Simulation summary

Within DFT (PBEsol), a free-standing 1.2 nm thick (110) film of CoAl (Pm-3m) (6 atomic layers, with 8.9 Cl atoms/nm² adsorbed in an ordered layer on the top face) is found to have an adsorbate height h_Cl measured from the film's topmost atom of 1.71 Å, a minimum distance between adsorbed Cl and its nearest Co neighbor of 2.24 Å and a minimum distance between adsorbed Cl and its nearest Al neighbor of 2.43 Å.